| compound | symmetry | system | theory | result |
|---|---|---|---|---|
| Mg3TaTi2Os6 | Cmmm | - | PET-MAD-S 1.6 (machine-learned potential) | transverse speed of sound in a polycrystal 2.430 km/s; elastic Debye temperature 326.4 K |
| Ag2GeSSe2 | Cmc21 | (010) face, 10.7 Å thick layer | mTASK | electron affinity 3.90 eV |
| ordered Mg0.25Cd0.75Se | P-43m | - | HLE17 | hole mass (harmonic mean over directions) 0.437 m_e |
| SrRh2 | P63/mmc | (10-10) face, 4.7 Å thick layer | MACE-MPA-0 (machine-learned potential) | surface energy 1.01 J/m2 |